## quartz (SiO2) (P3_221, No. 154), native O interstitial (O_i), charge state -2
r2SCAN meta-GGA results
Bader partial charge q on one oxygen atom lying 3.5 Å from the defect center: -1.60 e

## bare α-Al2O3(0001), surface O atom (bonded to 3 Al, and to Zr of the adsorbate; level with the adsorbate-free surface's top heavy atom) beside intact adsorbed ZrCp(NMe2)3, coverage 0.73 per nm²
r2SCAN on r2SCAN+rVV10 geometries results
remark: partly dissociated, with a bond stretched by over 18%; at best metastable, as a reacted form is lower
net Bader charge of the oxygen atom in the ground state: -1.56 e
Bader atomic charge q(O) in the core-hole final state, hole charge counted: -0.93 e

## clean m-ZrO2(-111), surface O atom (bonded to 3 Zr, and to Hf of the adsorbate; 0.4 Å below the adsorbate-free surface's top heavy atom) beside intact adsorbed Hf(NMe2)4, adsorbed at an areal density of 0.75/nm²
r2SCAN on r2SCAN+rVV10 geometries results
net Bader charge of the oxygen atom in the ground state: -1.38 e
Bader atomic charge q(O) in the core-hole final state, hole charge counted: -0.85 e

## OH/H-terminated Si0.5Ge0.5(100) (OH on Si and H on Ge of each dimer, alternating sides along the row), O atom (in Cl2HMoO2; bonded to Mo; accepting an H bond from O) of reacted MoO2Cl2 (split into Cl2MoO (on Ge and H) and O (on Ge and Si)), adsorbed at an areal density of 0.82/nm²
r2SCAN on r2SCAN+rVV10 geometries results
remark: one random arrangement of the alloy; other products may be lower; less sure, as electrons probably drifted into a level that the hole pulls down
Bader atomic charge q(O) in the core-hole final state, hole charge counted: -0.53 e
ΔN_Bader of the adsorbate (core-hole state minus ground state, overestimates charge transfer): 0.50

## fluorinated β-Ga2O3(010), with 2.9 terminal F and 8.7 bridging F per nm², surface O atom (bonded to 3 Ga; 1.6 Å below the surface's top heavy atom; one of 4 alike)
r2SCAN on r2SCAN+rVV10 geometries results
remark: the surface is metastable, as it has a lower form
net Bader charge of the oxygen atom in the ground state: -1.27 e
Bader atomic charge q(O) in the core-hole final state, hole charge counted: -0.77 e

## amorphous InGaZnO4 with a surface OH density of 6.9 nm⁻², surface O atom (bonded to H and Ga, and to Al of the adsorbate; donating an H bond to O; 0.2 Å below the adsorbate-free surface's top heavy atom) beside intact adsorbed AlEt3, adsorbed at an areal density of 0.86/nm²
r2SCAN on r2SCAN+rVV10 geometries results
remark: one small patch, and a learned potential made the glass; the surface is metastable, as it has a lower form; at best metastable, as a reacted form is lower
net Bader charge of the oxygen atom in the ground state: -1.43 e
Bader atomic charge q(O) in the core-hole final state, hole charge counted: -0.91 e

## pristine W(110), O atom (bonded to C and Hf, and to W of the surface; one of 3 alike) of intact adsorbed Hf(OMe)4, adsorbed at an areal density of 0.88/nm²
r2SCAN on r2SCAN+rVV10 geometries results
net Bader charge of the oxygen atom in the ground state: -1.23 e
Bader atomic charge q(O) in the core-hole final state, hole charge counted: -0.76 e
ΔN_Bader of the adsorbate (core-hole state minus ground state, overestimates charge transfer): 0.56
full span of initial-state O 1s XPS shifts within the set of like atoms (highest − lowest): 0.18 eV

## monoclinic HfO2 (P21/c), Si on Hf's site next to interstitial N, charge -1, on the O site with 4 Hf at 2.14 to 2.25 Å
r2SCAN meta-GGA results
Bader partial charge q on one oxygen atom lying 1.9 Å from the defect center: -0.91 e
mean Bader charge per atom for 2 O atoms lying 2.1 Å from the defect center: -1.48 e
Bader partial charge q on one oxygen atom lying 2.4 Å from the defect center: -1.47 e
Bader partial charge q on one oxygen atom lying 2.5 Å from the defect center: -1.27 e
Bader partial charge q on one oxygen atom lying 2.6 Å from the defect center: -1.29 e
Bader partial charge q on one oxygen atom lying 2.8 Å from the defect center: -1.32 e

## bare NiAl(110), O atom (bonded to C, and to Al of the surface) of intact adsorbed CF3COOH, coverage 1.08 per nm²
r2SCAN on r2SCAN+rVV10 geometries results
net Bader charge of the oxygen atom in the ground state: -1.34 e
Bader atomic charge q(O) in the core-hole final state, hole charge counted: -0.81 e
ΔN_Bader of the adsorbate (core-hole state minus ground state, overestimates charge transfer): 0.50

## a-HfO2/a-SiO2 MIM structure (TiN(001) electrodes, added O dose of 1.7 × 10¹⁴ atoms/cm²), O atom (bonded to 2 Hf at 1.97 to 2.01 Å and 1 Ti at 2.04 Å; 2.0 Å into the amorphous HfO2 from the electrode's outer plane) in a stack
r2SCAN meta-GGA results
remark: one small model of the interface
ground-state net Bader charge on the oxygen atom: -1.31 e
core-hole-induced increase in on-site electron occupation for bands within about 1 eV of EF: -0.01

## bixbyite In2O3, Si substitutional on In paired with a Si substitutional on In (Si_In–Si_In), charge state +2, at the In site coordinated by 6 O at 2.13–2.23 Å
r2SCAN meta-GGA results
mean Bader charge per atom for 2 O atoms lying 3.4 Å from the defect center: -1.48 e
Bader partial charge q on one oxygen atom lying 3.5 Å from the defect center: -1.26 e
Bader partial charge q on one indium atom lying 4.1 Å from the defect center: 1.92 e
Bader partial charge q on one oxygen atom lying 4.3 Å from the defect center: -1.26 e
Bader partial charge q on one indium atom lying 4.3 Å from the defect center: 1.92 e
Bader partial charge q on one indium atom lying 4.5 Å from the defect center: 1.94 e

## W(110)/m-HfO2(010)/W(110) stack with 5.6 extra O atoms per nm², added O atom (bonded to 5 W at 1.96 to 2.32 Å; 3.5 Å into the electrode from the electrode's outer plane) at interstitial O (3.5 Å into the electrode from the electrode's outer plane) in a stack
r2SCAN meta-GGA results
remark: one small model of the interface
ground-state net Bader charge on the oxygen atom: -1.32 e

## clean (100)-oriented MgO surface, surface O atom (bonded to 4 Mg, and to Al of the adsorbate; 0.4 Å above the adsorbate-free surface's top heavy atom) beside intact adsorbed AlCl3, adsorbed at an areal density of 0.71/nm²
r2SCAN on r2SCAN+rVV10 geometries results
net Bader charge of the oxygen atom in the ground state: -1.70 e
Bader atomic charge q(O) in the core-hole final state, hole charge counted: -0.98 e

## hydroxylated rutile SnO2(110), with 4.7 terminal OH and 4.7 bridging OH per nm², surface O atom (bonded to H and Sn; accepting an H bond from O; level with the surface's top heavy atom; one of 6 alike)
r2SCAN on r2SCAN+rVV10 geometries results
net Bader charge of the oxygen atom in the ground state: -1.27 e
Bader atomic charge q(O) in the core-hole final state, hole charge counted: -0.78 e

## clean (110)-oriented GaAs surface, O atom (bonded to H and C; donating an H bond to O) of intact adsorbed acetylacetone (enol), adsorbed at an areal density of 0.74/nm²
r2SCAN on r2SCAN+rVV10 geometries results
net Bader charge of the oxygen atom in the ground state: -1.21 e

## Si(100)-(2×1), with one H on each dimer atom, O atom (in C3H6O2; bonded to C, and to Si of the surface) of reacted EtCOOH (inserted into a surface Si-Si bond), coverage 0.85 per nm²
r2SCAN on r2SCAN+rVV10 geometries results
remark: other products may be lower
net Bader charge of the oxygen atom in the ground state: -1.41 e
Bader atomic charge q(O) in the core-hole final state, hole charge counted: -0.82 e
ΔN_Bader of the adsorbate (core-hole state minus ground state, overestimates charge transfer): 0.30

## tetragonal SrTiO3, interstitial H paired with a vacant Sr site (H_i–Vac_Sr), charge state -1
r2SCAN meta-GGA results
Bader partial charge q on one oxygen atom lying 1.7 Å from the defect center: -1.36 e
mean Bader charge per atom for 4 O atoms lying 2.7 Å from the defect center: -1.27 e
Bader partial charge q on one oxygen atom lying 2.8 Å from the defect center: -1.26 e
Bader partial charge q on one oxygen atom lying 2.9 Å from the defect center: -1.27 e
mean Bader charge per atom for 2 Ti atoms lying 3.0 Å from the defect center: 2.28 e
mean Bader charge per atom for 4 O atoms lying 3.2 Å from the defect center: -1.26 e